Simulation summary

Task: estimate the r²SCAN+U result for NpCsSbO6 (space group Imma).
Answer: electrons per atom (filled shells, Sb 5s) 0.7, band centre from the valence band top (filled shells, Sb 5s) -7.95 eV, electrons per atom (filled shells, Sb 5p) 1.0, band centre from the valence band top (filled shells, Sb 5p) -4.59 eV, electrons per atom (filled shells, O 2p) 4.8 and band centre from the valence band top (filled shells, O 2p) -2.20 eV

Task: estimate the r²SCAN+U result for VGa2NiO6 (space group C2/c).
Answer: largest spin moment within a sphere 1.69 μB

Q: What does r2SCAN meta-GGA give for Pt3Rh2Fe3 (space group Immm)?
A: The formation energy is -0.2 eV/atom.

Q: What does r²SCAN+rVV10 give for Li3LaY2Te6 (space group C2/m)?
A: The electrons per atom (filled shells, La 5d) is 1.9, the electrons per atom (filled shells, La 4f) is 0.2, the band centre from the valence band top (filled shells, La 4f) is -1.15 eV, the electrons per atom (filled shells, Y 4d) is 1.8, the electrons per atom (filled shells, Te 5s) is 1.7 and the band centre from the valence band top (filled shells, Te 5s) is -10.28 eV.